Computed values

formula  symmetry  theory  calculated band gap by DD-RSH-CAM [eV]
Mg3TeO6  #148  DD-RSH-CAM  7.36